Simulation summary

1. monoclinic In3AlGa2N5As in Cm: mBEEF (remark: doubtful: it includes the strain energy of another functional's geometry) energy of mixing ΔE_mix (reference states: In3Ga3N5As and In3Al3N5As, both in space group Cm) -4.548 meV atom⁻¹
2. monoclinic In3Al2GaN5As in Cm: BLYP (remark: doubtful: it includes the strain energy of another functional's geometry) energy of mixing ΔE_mix (reference states: In3Ga3N5As and In3Al3N5As, both in space group Cm) -9.793 meV atom⁻¹